Relaxed structures from a DFT study of CCHCH2CCCHCHC adsorbed on Rh(211) precovered with 5.6 O per nm²

They can include metastable forms and reference structures, such as a clean host or a free molecule. Learned potentials proposed many of the starting structures, and made any amorphous part.

A slab (C8H5O6Rh72), relaxed in rev-vdW-DF2 with the first 36 atoms held:
91
Lattice="10.4379 0 0 -2.0876 10.227 0 0 0 25" pbc="T T F"
Rh 9.394 0.852 6
Rh 7.307 2.557 6
Rh 5.219 4.261 6
Rh 3.131 5.966 6
Rh 1.044 7.67 6
Rh -1.044 9.375 6
Rh 3.479 0 6.778
Rh 1.392 1.704 6.778
Rh -0.696 3.409 6.778
Rh 7.654 5.114 6.778
Rh 5.567 6.818 6.778
Rh 3.479 8.523 6.778
Rh 5.915 0.852 7.556
Rh 3.827 2.557 7.556
Rh 1.74 4.261 7.556
Rh -0.348 5.966 7.556
Rh 8.002 7.67 7.556
Rh 5.915 9.375 7.556
Rh 0 0 8.334
Rh 8.35 1.704 8.334
Rh 6.263 3.409 8.334
Rh 4.175 5.114 8.334
Rh 2.088 6.818 8.334
Rh 0 8.523 8.334
Rh 2.436 0.852 9.112
Rh 0.348 2.557 9.112
Rh 8.698 4.261 9.112
Rh 6.611 5.966 9.112
Rh 4.523 7.67 9.112
Rh 2.436 9.375 9.112
Rh 6.959 0 9.89
Rh 4.871 1.704 9.89
Rh 2.783 3.409 9.89
Rh 0.696 5.114 9.89
Rh -1.392 6.818 9.89
Rh 6.959 8.523 9.89
Rh 9.403 0.855 10.617
Rh 7.338 2.541 10.64
Rh 5.214 4.253 10.617
Rh 3.111 5.956 10.637
Rh 1.043 7.67 10.637
Rh -1.044 9.38 10.62
Rh 1.385 1.704 11.427
Rh 7.659 5.111 11.421
Rh 5.564 6.799 11.41
Rh 3.449 8.503 11.442
Rh 9.718 3.399 11.476
Rh 1.384 10.205 11.451
Rh 5.899 0.83 12.176
Rh 3.818 2.55 12.15
Rh 1.722 4.263 12.161
Rh -0.356 5.966 12.176
Rh 8.018 7.686 12.165
Rh 5.913 9.371 12.173
Rh 0.065 0.007 12.945
Rh 6.207 3.347 12.902
Rh 8.391 1.667 13.024
Rh 4.17 5.091 12.977
Rh 0.008 8.521 13.021
Rh 2.09 6.764 13.183
Rh 0.363 2.567 13.744
Rh 4.516 7.666 13.746
Rh 2.42 0.842 13.771
Rh 6.559 5.966 13.809
Rh 8.509 4.167 13.988
Rh 2.359 9.355 13.996
Rh 6.93 0.047 14.542
Rh 4.91 1.879 14.644
C 6.605 4.147 14.642
Rh 0.584 5.156 14.649
Rh -1.347 6.903 14.635
C 0.67 7.426 14.592
Rh 6.97 8.711 14.56
Rh 2.819 3.509 14.687
O 8.824 0.443 14.763
C 3.92 5.335 14.954
C 3.267 6.598 14.97
O 3.034 1.642 15.434
O 0.964 3.396 15.441
O 7.259 7.031 15.417
O 5.312 0.128 15.54
O 9.283 5.109 15.584
C 1.484 8.146 15.56
C 5.707 3.664 15.692
C 4.461 4.429 15.923
C 2.612 7.312 16.138
H 0.974 8.842 16.241
H 6.173 3.237 16.591
H 3.346 7.944 16.666
H 2.213 6.582 16.874
H 4.119 4.506 16.964

A slab (C8H5O6Rh72), relaxed in rev-vdW-DF2 with the first 36 atoms held:
91
Lattice="10.4379 0 0 -2.0876 10.227 0 0 0 25" pbc="T T F"
Rh 9.394 0.852 6
Rh 7.307 2.557 6
Rh 5.219 4.261 6
Rh 3.131 5.966 6
Rh 1.044 7.67 6
Rh -1.044 9.375 6
Rh 3.479 0 6.778
Rh 1.392 1.704 6.778
Rh -0.696 3.409 6.778
Rh 7.654 5.114 6.778
Rh 5.567 6.818 6.778
Rh 3.479 8.523 6.778
Rh 5.915 0.852 7.556
Rh 3.827 2.557 7.556
Rh 1.74 4.261 7.556
Rh -0.348 5.966 7.556
Rh 8.002 7.67 7.556
Rh 5.915 9.375 7.556
Rh 0 0 8.334
Rh 8.35 1.704 8.334
Rh 6.263 3.409 8.334
Rh 4.175 5.114 8.334
Rh 2.088 6.818 8.334
Rh 0 8.523 8.334
Rh 2.436 0.852 9.112
Rh 0.348 2.557 9.112
Rh 8.698 4.261 9.112
Rh 6.611 5.966 9.112
Rh 4.523 7.67 9.112
Rh 2.436 9.375 9.112
Rh 6.959 0 9.89
Rh 4.871 1.704 9.89
Rh 2.783 3.409 9.89
Rh 0.696 5.114 9.89
Rh -1.392 6.818 9.89
Rh 6.959 8.523 9.89
Rh 9.407 0.846 10.634
Rh 7.325 2.557 10.607
Rh 5.227 4.27 10.608
Rh 3.102 5.962 10.627
Rh 1.027 7.677 10.66
Rh -1.056 9.385 10.651
Rh -0.696 3.404 11.423
Rh 7.665 5.099 11.433
Rh 5.566 6.798 11.402
Rh 3.458 8.518 11.434
Rh 1.377 10.216 11.446
Rh 1.365 1.689 11.458
Rh 5.898 0.831 12.193
Rh 3.824 2.552 12.152
Rh 1.744 4.252 12.192
Rh -0.355 5.962 12.183
Rh 7.996 7.658 12.153
Rh 5.901 9.358 12.177
Rh 8.316 1.696 12.897
Rh 6.213 3.337 12.908
Rh 4.185 5.113 12.933
Rh 10.345 0.044 13.105
Rh 2.109 6.788 13.125
Rh 0.013 8.504 13.069
Rh 4.495 7.639 13.732
Rh 2.486 0.957 13.839
Rh 0.342 2.611 13.759
Rh 6.582 5.912 13.817
Rh 8.537 4.135 13.988
Rh 2.398 9.336 13.98
O -0.804 9.746 14.442
Rh 0.61 5.127 14.53
Rh 7.066 0.049 14.556
Rh 2.908 3.479 14.592
Rh 9.043 6.827 14.553
C 0.647 7.225 14.617
Rh 6.865 8.441 14.615
Rh 4.944 1.837 14.67
C 6.649 4.091 14.667
O 8.995 0.13 14.876
C 3.912 5.301 14.927
C 3.257 6.558 14.952
O -0.444 3.609 15.276
O 5.411 0.084 15.515
O 7.337 6.814 15.532
C 1.452 8.06 15.517
O 3.066 1.756 15.57
C 5.723 3.634 15.7
C 4.461 4.397 15.892
C 2.604 7.278 16.116
H 0.917 8.771 16.164
H 6.16 3.226 16.621
H 3.326 7.942 16.621
H 4.093 4.457 16.924
H 2.233 6.552 16.869

A slab (C8H5O6Rh72), relaxed in rev-vdW-DF2 with the first 36 atoms held:
91
Lattice="10.4379 0 0 -2.0876 10.227 0 0 0 25" pbc="T T F"
Rh 9.394 0.852 6
Rh 7.307 2.557 6
Rh 5.219 4.261 6
Rh 3.131 5.966 6
Rh 1.044 7.67 6
Rh -1.044 9.375 6
Rh 3.479 0 6.778
Rh 1.392 1.704 6.778
Rh -0.696 3.409 6.778
Rh 7.654 5.114 6.778
Rh 5.567 6.818 6.778
Rh 3.479 8.523 6.778
Rh 5.915 0.852 7.556
Rh 3.827 2.557 7.556
Rh 1.74 4.261 7.556
Rh -0.348 5.966 7.556
Rh 8.002 7.67 7.556
Rh 5.915 9.375 7.556
Rh 0 0 8.334
Rh 8.35 1.704 8.334
Rh 6.263 3.409 8.334
Rh 4.175 5.114 8.334
Rh 2.088 6.818 8.334
Rh 0 8.523 8.334
Rh 2.436 0.852 9.112
Rh 0.348 2.557 9.112
Rh 8.698 4.261 9.112
Rh 6.611 5.966 9.112
Rh 4.523 7.67 9.112
Rh 2.436 9.375 9.112
Rh 6.959 0 9.89
Rh 4.871 1.704 9.89
Rh 2.783 3.409 9.89
Rh 0.696 5.114 9.89
Rh -1.392 6.818 9.89
Rh 6.959 8.523 9.89
Rh 9.402 0.854 10.618
Rh 7.336 2.544 10.642
Rh 5.222 4.253 10.617
Rh 3.107 5.96 10.634
Rh 1.041 7.673 10.632
Rh -1.05 9.39 10.647
Rh 1.363 1.701 11.45
Rh 9.731 3.401 11.43
Rh 7.667 5.107 11.438
Rh 5.557 6.797 11.436
Rh 3.459 8.505 11.457
Rh 1.381 10.219 11.456
Rh 3.821 2.557 12.147
Rh 8.009 7.684 12.135
Rh 5.892 0.83 12.181
Rh 1.733 4.255 12.184
Rh -0.352 5.968 12.176
Rh 5.906 9.353 12.159
Rh 6.216 3.34 12.921
Rh 4.186 5.103 12.948
Rh 0.002 -0.001 13.027
Rh 8.334 1.655 12.981
Rh 0.015 8.54 12.989
Rh 2.105 6.789 13.13
Rh 2.389 0.873 13.772
Rh 0.355 2.595 13.761
Rh 6.587 5.936 13.826
Rh 4.5 7.648 13.852
Rh 8.533 4.155 13.998
Rh 2.322 9.349 13.986
Rh 0.58 5.14 14.517
Rh -1.372 6.935 14.495
Rh 6.965 0.129 14.605
O 9.019 0.428 14.632
Rh 2.842 3.471 14.576
C 0.619 7.286 14.584
Rh 7.027 8.595 14.606
Rh 4.878 1.857 14.66
C 6.629 4.124 14.669
C 3.845 5.271 14.927
C 3.167 6.519 14.954
O -0.454 3.613 15.268
O 5.267 0.135 15.51
O 2.938 1.683 15.467
O 7.372 6.875 15.464
C 1.412 8.073 15.526
O 5.214 8.576 15.506
C 5.693 3.649 15.69
C 4.424 4.382 15.891
C 2.537 7.249 16.122
H 0.879 8.766 16.192
H 6.13 3.215 16.6
H 3.29 7.874 16.631
H 4.049 4.419 16.922
H 2.132 6.532 16.866

A slab (C8H5O6Rh72), relaxed in rev-vdW-DF2 with the first 36 atoms held:
91
Lattice="10.4379 0 0 -2.0876 10.227 0 0 0 25" pbc="T T F"
Rh 9.394 0.852 6
Rh 7.307 2.557 6
Rh 5.219 4.261 6
Rh 3.131 5.966 6
Rh 1.044 7.67 6
Rh -1.044 9.375 6
Rh 3.479 0 6.778
Rh 1.392 1.704 6.778
Rh -0.696 3.409 6.778
Rh 7.654 5.114 6.778
Rh 5.567 6.818 6.778
Rh 3.479 8.523 6.778
Rh 5.915 0.852 7.556
Rh 3.827 2.557 7.556
Rh 1.74 4.261 7.556
Rh -0.348 5.966 7.556
Rh 8.002 7.67 7.556
Rh 5.915 9.375 7.556
Rh 0 0 8.334
Rh 8.35 1.704 8.334
Rh 6.263 3.409 8.334
Rh 4.175 5.114 8.334
Rh 2.088 6.818 8.334
Rh 0 8.523 8.334
Rh 2.436 0.852 9.112
Rh 0.348 2.557 9.112
Rh 8.698 4.261 9.112
Rh 6.611 5.966 9.112
Rh 4.523 7.67 9.112
Rh 2.436 9.375 9.112
Rh 6.959 0 9.89
Rh 4.871 1.704 9.89
Rh 2.783 3.409 9.89
Rh 0.696 5.114 9.89
Rh -1.392 6.818 9.89
Rh 6.959 8.523 9.89
Rh 9.403 0.855 10.617
Rh 7.338 2.54 10.64
Rh 5.214 4.252 10.617
Rh 3.111 5.956 10.637
Rh 1.043 7.67 10.637
Rh -1.044 9.38 10.62
Rh 1.385 1.704 11.426
Rh 7.659 5.111 11.421
Rh 5.564 6.799 11.41
Rh 3.449 8.503 11.442
Rh 9.718 3.399 11.476
Rh 1.384 10.205 11.451
Rh 3.818 2.55 12.149
Rh 5.898 0.829 12.176
Rh 1.722 4.263 12.161
Rh -0.356 5.966 12.176
Rh 8.018 7.686 12.165
Rh 5.913 9.371 12.173
Rh 0.065 0.006 12.944
Rh 6.207 3.347 12.902
Rh 8.392 1.667 13.026
Rh 4.17 5.09 12.977
Rh 0.008 8.52 13.021
Rh 2.09 6.764 13.183
Rh 0.364 2.567 13.744
Rh 4.516 7.666 13.745
Rh 2.42 0.841 13.771
Rh 6.558 5.965 13.81
Rh 8.507 4.166 13.99
Rh 2.359 9.353 13.997
Rh 6.928 0.047 14.542
Rh 4.909 1.878 14.644
C 6.604 4.146 14.642
Rh 0.583 5.156 14.649
Rh -1.349 6.903 14.634
C 0.669 7.424 14.592
Rh 6.97 8.714 14.56
Rh 2.82 3.51 14.688
O 8.821 0.446 14.763
C 3.92 5.334 14.954
C 3.268 6.598 14.969
O 3.033 1.641 15.434
O 0.964 3.396 15.44
O 7.258 7.033 15.415
O 5.31 0.126 15.541
O 9.282 5.11 15.583
C 1.483 8.143 15.561
C 5.705 3.663 15.692
C 4.461 4.43 15.924
C 2.611 7.307 16.137
H 0.975 8.838 16.244
H 6.171 3.235 16.59
H 3.344 7.935 16.67
H 2.208 6.573 16.868
H 4.122 4.508 16.965

A slab (C8H5O6Rh72), relaxed in rev-vdW-DF2 with the first 36 atoms held:
91
Lattice="10.4379 0 0 -2.0876 10.227 0 0 0 25" pbc="T T F"
Rh 9.394 0.852 6
Rh 7.307 2.557 6
Rh 5.219 4.261 6
Rh 3.131 5.966 6
Rh 1.044 7.67 6
Rh -1.044 9.375 6
Rh 3.479 0 6.778
Rh 1.392 1.704 6.778
Rh -0.696 3.409 6.778
Rh 7.654 5.114 6.778
Rh 5.567 6.818 6.778
Rh 3.479 8.523 6.778
Rh 5.915 0.852 7.556
Rh 3.827 2.557 7.556
Rh 1.74 4.261 7.556
Rh -0.348 5.966 7.556
Rh 8.002 7.67 7.556
Rh 5.915 9.375 7.556
Rh 0 0 8.334
Rh 8.35 1.704 8.334
Rh 6.263 3.409 8.334
Rh 4.175 5.114 8.334
Rh 2.088 6.818 8.334
Rh 0 8.523 8.334
Rh 2.436 0.852 9.112
Rh 0.348 2.557 9.112
Rh 8.698 4.261 9.112
Rh 6.611 5.966 9.112
Rh 4.523 7.67 9.112
Rh 2.436 9.375 9.112
Rh 6.959 0 9.89
Rh 4.871 1.704 9.89
Rh 2.783 3.409 9.89
Rh 0.696 5.114 9.89
Rh -1.392 6.818 9.89
Rh 6.959 8.523 9.89
Rh 9.385 0.848 10.643
Rh 7.298 2.53 10.65
Rh 5.24 4.252 10.625
Rh 3.135 5.973 10.631
Rh -1.015 9.362 10.62
Rh 1.032 7.646 10.699
Rh 1.377 1.696 11.447
Rh 9.731 3.395 11.412
Rh 5.566 6.829 11.419
Rh 3.465 8.515 11.419
Rh 7.642 5.086 11.453
Rh 1.381 10.213 11.454
Rh 3.809 2.562 12.134
Rh 8.001 7.728 12.146
Rh 5.902 0.862 12.189
Rh 1.746 4.238 12.192
Rh -0.375 5.973 12.188
Rh 5.901 9.353 12.214
Rh 4.212 5.062 12.906
Rh 0.06 8.571 13.034
Rh -2.066 10.194 12.977
Rh 6.277 3.424 13.073
Rh 2.109 6.725 13.073
Rh 8.292 1.683 13.221
Rh 8.706 4.318 13.75
Rh 2.411 0.919 13.785
Rh 6.713 6.013 13.792
Rh 2.437 9.32 13.763
Rh 0.318 2.511 13.873
Rh 4.501 7.556 13.922
Rh 4.779 1.767 14.42
C 9.693 0.913 14.482
Rh 0.597 5.044 14.586
C 4.964 5.721 14.631
Rh -1.376 6.912 14.61
Rh 6.956 8.633 14.576
Rh 4.714 10.185 14.611
Rh 3.04 3.853 14.881
O 2.325 5.75 14.92
O 0.036 8.121 14.915
C 7.357 1.908 15.097
C 6.338 2.917 15.066
O -0.602 3.69 15.274
O 3.559 8.703 15.289
O 3.088 1.935 15.419
O 7.37 6.937 15.555
C 9.208 0.458 15.756
C 4.743 4.828 15.764
C 7.957 1.08 16.116
C 5.916 3.896 16.15
H 9.896 0.086 16.524
H 6.774 4.527 16.458
H 4.29 5.318 16.641
H 5.614 3.312 17.04
H 7.582 1.053 17.145

A slab (O6Rh72), relaxed in rev-vdW-DF2 with the first 36 atoms held:
78
Lattice="10.4379 0 0 -2.0876 10.227 0 0 0 25" pbc="T T F"
Rh 9.394 0.852 6
Rh 7.307 2.557 6
Rh 5.219 4.261 6
Rh 3.131 5.966 6
Rh 1.044 7.67 6
Rh -1.044 9.375 6
Rh 3.479 0 6.778
Rh 1.392 1.704 6.778
Rh -0.696 3.409 6.778
Rh 7.654 5.114 6.778
Rh 5.567 6.818 6.778
Rh 3.479 8.523 6.778
Rh 5.915 0.852 7.556
Rh 3.827 2.557 7.556
Rh 1.74 4.261 7.556
Rh -0.348 5.966 7.556
Rh 8.002 7.67 7.556
Rh 5.915 9.375 7.556
Rh 0 0 8.334
Rh 8.35 1.704 8.334
Rh 6.263 3.409 8.334
Rh 4.175 5.114 8.334
Rh 2.088 6.818 8.334
Rh 0 8.523 8.334
Rh 2.436 0.852 9.112
Rh 0.348 2.557 9.112
Rh 8.698 4.261 9.112
Rh 6.611 5.966 9.112
Rh 4.523 7.67 9.112
Rh 2.436 9.375 9.112
Rh 6.959 0 9.89
Rh 4.871 1.704 9.89
Rh 2.783 3.409 9.89
Rh 0.696 5.114 9.89
Rh -1.392 6.818 9.89
Rh 6.959 8.523 9.89
Rh 5.225 4.259 10.628
Rh 3.122 5.956 10.637
Rh 9.39 0.844 10.651
Rh 7.299 2.545 10.655
Rh 1.027 7.646 10.703
Rh -1.037 9.366 10.668
Rh 1.382 1.693 11.444
Rh 9.739 3.399 11.382
Rh 7.652 5.09 11.435
Rh 5.561 6.812 11.425
Rh 3.463 8.504 11.391
Rh 1.369 10.205 11.446
Rh 5.904 0.871 12.17
Rh 3.836 2.575 12.158
Rh 1.74 4.231 12.176
Rh -0.388 5.958 12.199
Rh 8 7.688 12.15
Rh 5.937 9.374 12.168
Rh 4.225 5.121 12.923
Rh 0.015 0.005 13.048
Rh 8.318 1.653 13.009
Rh 6.25 3.413 13.009
Rh 2.112 6.714 13.076
Rh 0.073 8.562 13.089
Rh 8.634 4.209 13.743
Rh 6.572 5.931 13.743
Rh 4.509 7.663 13.745
Rh 2.413 0.892 13.761
Rh 0.255 2.491 13.76
Rh 2.474 9.369 13.76
Rh 4.853 10.215 14.418
Rh 4.931 1.749 14.46
Rh 6.938 8.543 14.451
Rh 2.895 3.652 14.613
Rh 0.573 5.005 14.572
Rh 9.009 6.845 14.596
O 2.415 5.569 14.794
O 0.153 7.803 14.876
O -0.627 3.574 15.203
O 3.699 8.753 15.214
O 3.191 1.861 15.331
O 7.242 6.82 15.405
